- near-interface O dangling bond back-bonded to two Hf for amorphous HfO₂ on monolayer WS₂, 1.2 Å into the a-HfO₂ from interface 2: TASK (remark: one site in one model; one charge is only metastable; the same calculation in HSE06 missed its lab check) energy separation from the monolayer WS₂ VBM up to the (0/-1) transition level -0.34 eV